With r2SCAN+rVV10 shifted to the HSE06 gap, we obtain for Rb3HoTm2S6 in C2/m (remark: 4f levels left out) a direct absorption edge (α = 1 μm⁻¹) of 3.98 eV, a calculated optical absorption onset relative to Eg of 0.75 eV, a direct absorption edge (α = 10 μm⁻¹) of 4.03 eV, a direct-transition absorption coefficient α(589 nm) of 0.00 per μm and an ideal solar cell efficiency for a 0.5 μm thick absorber with direct absorption only of 0.0 %.

Calculations on SrCa2TeO6 in R-3 with r2SCAN shifted to the HSE06 gap yield a direct absorption edge (α = 1 μm⁻¹) of 5.82 eV, a calculated optical absorption onset relative to Eg of 0.61 eV, a direct absorption edge (α = 10 μm⁻¹) of 6.11 eV, a direct-transition absorption coefficient α(589 nm) of 0.00 per μm and an ideal solar cell efficiency for a 0.5 μm thick absorber with direct absorption only of 0.0 %.

Calculations on La4OS4Cl2 in Cmc21 with r2SCAN shifted to the HSE06 gap yield a direct absorption edge (α = 1 μm⁻¹) of 3.95 eV, a calculated optical absorption onset relative to Eg of 0.06 eV, a direct absorption edge (α = 10 μm⁻¹) of 4.18 eV, a direct-transition absorption coefficient α(589 nm) of 0.00 per μm and an ideal solar cell efficiency for a 0.5 μm thick absorber with direct absorption only of 0.1 %.

Calculations on CaMnOSe in Pnma with r2SCAN shifted to the HSE06 gap yield a direct absorption edge (α = 1 μm⁻¹) of 3.35 eV, a calculated optical absorption onset relative to Eg of 0.11 eV, a direct absorption edge (α = 10 μm⁻¹) of 3.64 eV, a direct-transition absorption coefficient α(589 nm) of 0.00 per μm and an ideal solar cell efficiency for a 0.5 μm thick absorber with direct absorption only of 2.0 %.

With r2SCAN shifted to the HSE06 gap, we obtain for K2SmYO4 in P2/m (remark: 4f levels left out) a direct absorption edge (α = 1 μm⁻¹) of 5.53 eV, a calculated optical absorption onset relative to Eg of 0.15 eV, a direct absorption edge (α = 10 μm⁻¹) of 5.78 eV, a direct-transition absorption coefficient α(589 nm) of 0.00 per μm and an ideal solar cell efficiency for a 0.5 μm thick absorber with direct absorption only of 0.0 %.

With r2SCAN shifted to the HSE06 gap, we obtain for KLiMgO2 in C2/m a direct absorption edge (α = 1 μm⁻¹) of 5.22 eV, a calculated optical absorption onset relative to Eg of 0.09 eV, a direct absorption edge (α = 10 μm⁻¹) of 5.89 eV, a direct-transition absorption coefficient α(589 nm) of 0.00 per μm and an ideal solar cell efficiency for a 0.5 μm thick absorber with direct absorption only of 0.0 %.

With r2SCAN shifted to the HSE06 gap, we obtain for MgScAlO4 in Imma a direct absorption edge (α = 1 μm⁻¹) of 6.16 eV, a calculated optical absorption onset relative to Eg of 0.59 eV, a direct absorption edge (α = 10 μm⁻¹) of 6.82 eV, a direct-transition absorption coefficient α(589 nm) of 0.00 per μm and an ideal solar cell efficiency for a 0.5 μm thick absorber with direct absorption only of 0.0 %.

With r2SCAN shifted to the HSE06 gap, we obtain for Na2AcPuO6 in P21/c a direct absorption edge (α = 1 μm⁻¹) of 3.39 eV, a calculated optical absorption onset relative to Eg of 0.08 eV, a direct absorption edge (α = 10 μm⁻¹) of 3.48 eV, a direct-transition absorption coefficient α(589 nm) of 0.00 per μm and an ideal solar cell efficiency for a 0.5 μm thick absorber with direct absorption only of 1.7 %.

With r2SCAN shifted to the HSE06 gap, we obtain for lanthanum orthotellurate (La2TeO6) in P21/c a direct absorption edge (α = 1 μm⁻¹) of 5.76 eV, a calculated optical absorption onset relative to Eg of 0.38 eV, a direct absorption edge (α = 10 μm⁻¹) of 6.23 eV, a direct-transition absorption coefficient α(589 nm) of 0.00 per μm and an ideal solar cell efficiency for a 0.5 μm thick absorber with direct absorption only of 0.0 %.

Calculations on GdSc3(BO3)4 in P-1 with r2SCAN shifted to the HSE06 gap yield a direct absorption edge (α = 1 μm⁻¹) of 6.32 eV, a calculated optical absorption onset relative to Eg of 0.18 eV, a direct absorption edge (α = 10 μm⁻¹) of 6.76 eV, a direct-transition absorption coefficient α(589 nm) of 0.00 per μm and an ideal solar cell efficiency for a 0.5 μm thick absorber with direct absorption only of 0.0 %.

Calculations on C2H2AgN7O4 in P212121 with r2SCAN+rVV10 shifted to the HSE06 gap yield a direct absorption edge (α = 1 μm⁻¹) of 4.07 eV, a calculated optical absorption onset relative to Eg of 0.00 eV, a direct absorption edge (α = 10 μm⁻¹) of 4.33 eV, a direct-transition absorption coefficient α(589 nm) of 0.00 per μm and an ideal solar cell efficiency for a 0.5 μm thick absorber with direct absorption only of 0.0 %.

With r2SCAN shifted to the HSE06 gap, we obtain for Rb6Si2O7 in P21/c a direct absorption edge (α = 1 μm⁻¹) of 5.94 eV, a calculated optical absorption onset relative to Eg of 1.11 eV, a direct absorption edge (α = 10 μm⁻¹) of 6.51 eV, a direct-transition absorption coefficient α(589 nm) of 0.00 per μm and an ideal solar cell efficiency for a 0.5 μm thick absorber with direct absorption only of 0.0 %.

Calculations on FrAs4O6Br in P6/mmm with r2SCAN+rVV10 shifted to the HSE06 gap yield a direct absorption edge (α = 1 μm⁻¹) of 4.61 eV, a calculated optical absorption onset relative to Eg of 0.37 eV, a direct absorption edge (α = 10 μm⁻¹) of 4.68 eV, a direct-transition absorption coefficient α(589 nm) of 0.00 per μm and an ideal solar cell efficiency for a 0.5 μm thick absorber with direct absorption only of 0.0 %.

With r2SCAN shifted to the HSE06 gap, we obtain for Zn2GaAsO6 in C2/c a direct absorption edge (α = 1 μm⁻¹) of 4.01 eV, a calculated optical absorption onset relative to Eg of 0.09 eV, a direct absorption edge (α = 10 μm⁻¹) of 4.89 eV, a direct-transition absorption coefficient α(589 nm) of 0.00 per μm and an ideal solar cell efficiency for a 0.5 μm thick absorber with direct absorption only of 0.0 %.

With r2SCAN+rVV10 shifted to the HSE06 gap, we obtain for C16H12N2 in P21/c a direct absorption edge (α = 1 μm⁻¹) of 4.53 eV, a calculated optical absorption onset relative to Eg of 0.05 eV, a direct absorption edge (α = 10 μm⁻¹) of 4.53 eV, a direct-transition absorption coefficient α(589 nm) of 0.00 per μm and an ideal solar cell efficiency for a 0.5 μm thick absorber with direct absorption only of 0.0 %.

Calculations on KMgIrH6 in P312 with r2SCAN shifted to the HSE06 gap yield a direct absorption edge (α = 1 μm⁻¹) of 4.85 eV, a calculated optical absorption onset relative to Eg of 0.33 eV, a direct absorption edge (α = 10 μm⁻¹) of 5.74 eV, a direct-transition absorption coefficient α(589 nm) of 0.00 per μm and an ideal solar cell efficiency for a 0.5 μm thick absorber with direct absorption only of 0.0 %.

With r2SCAN+rVV10 shifted to the HSE06 gap, we obtain for Sc(OH)2Cl in P21/m a direct absorption edge (α = 1 μm⁻¹) of 5.53 eV, a calculated optical absorption onset relative to Eg of 0.42 eV, a direct absorption edge (α = 10 μm⁻¹) of 6.34 eV, a direct-transition absorption coefficient α(589 nm) of 0.00 per μm and an ideal solar cell efficiency for a 0.5 μm thick absorber with direct absorption only of 0.0 %.

Calculations on NaAlAs2O7 in P21/c with r2SCAN shifted to the HSE06 gap yield a direct absorption edge (α = 1 μm⁻¹) of 5.52 eV, a calculated optical absorption onset relative to Eg of 0.32 eV, a direct absorption edge (α = 10 μm⁻¹) of 6.49 eV, a direct-transition absorption coefficient α(589 nm) of 0.00 per μm and an ideal solar cell efficiency for a 0.5 μm thick absorber with direct absorption only of 0.0 %.

Calculations on C4H18Ca2Cl4O8 in P21/c with r2SCAN+rVV10 shifted to the HSE06 gap yield a direct absorption edge (α = 1 μm⁻¹) of 7.29 eV, a calculated optical absorption onset relative to Eg of 0.50 eV, a direct absorption edge (α = 10 μm⁻¹) of 7.79 eV, a direct-transition absorption coefficient α(589 nm) of 0.00 per μm and an ideal solar cell efficiency for a 0.5 μm thick absorber with direct absorption only of 0.0 %.

With r2SCAN+rVV10 shifted to the HSE06 gap, we obtain for K3LaSm2S6 in C2/m (remark: 4f levels left out) a direct absorption edge (α = 1 μm⁻¹) of 3.69 eV, a calculated optical absorption onset relative to Eg of 0.42 eV, a direct absorption edge (α = 10 μm⁻¹) of 3.81 eV, a direct-transition absorption coefficient α(589 nm) of 0.00 per μm and an ideal solar cell efficiency for a 0.5 μm thick absorber with direct absorption only of 0.6 %.

Calculations on tetragonal RbCrF3 perovskite with r2SCAN+U shifted to the HSE06 gap yield a direct absorption edge (α = 1 μm⁻¹) of 4.00 eV, a calculated optical absorption onset relative to Eg of 0.03 eV, a direct absorption edge (α = 10 μm⁻¹) of 4.13 eV, a direct-transition absorption coefficient α(589 nm) of 0.00 per μm and an ideal solar cell efficiency for a 0.5 μm thick absorber with direct absorption only of 0.0 %.

Calculations on C8H24As6BiN2RbS12 in R-3 with r2SCAN+rVV10 shifted to the HSE06 gap yield a direct absorption edge (α = 1 μm⁻¹) of 3.04 eV, a calculated optical absorption onset relative to Eg of 0.26 eV, a direct absorption edge (α = 10 μm⁻¹) of 3.50 eV, a direct-transition absorption coefficient α(589 nm) of 0.00 per μm and an ideal solar cell efficiency for a 0.5 μm thick absorber with direct absorption only of 3.6 %.

With r2SCAN shifted to the HSE06 gap, we obtain for RbCdAsO4 in P21/m a direct absorption edge (α = 1 μm⁻¹) of 4.75 eV, a calculated optical absorption onset relative to Eg of 0.42 eV, a direct absorption edge (α = 10 μm⁻¹) of 5.46 eV, a direct-transition absorption coefficient α(589 nm) of 0.00 per μm and an ideal solar cell efficiency for a 0.5 μm thick absorber with direct absorption only of 0.0 %.

Calculations on Li4Br3F in Pmn21 with r2SCAN shifted to the HSE06 gap yield a direct absorption edge (α = 1 μm⁻¹) of 6.09 eV, a calculated optical absorption onset relative to Eg of 0.12 eV, a direct absorption edge (α = 10 μm⁻¹) of 6.66 eV, a direct-transition absorption coefficient α(589 nm) of 0.00 per μm and an ideal solar cell efficiency for a 0.5 μm thick absorber with direct absorption only of 0.0 %.